Computed values

Within DFT-r2SCAN, H on As's site in InAl3As4 (P-43m) (an ordered alloy) is found to have a nearest-neighbour H–Al distance, charge state -2 of 1.60 angstrom and a H displacement from the ideal lattice site, charge state -2 of 1.12 angstrom.